formula; symmetry; system; theory; remark; enthalpy with the P3221 phase taken as zero [meV per atom]
Se; R-3m; at 1 GPa; PET-OMAD-S (machine-learned potential); doubtful: it includes the strain energy of another functional's geometry; 80.51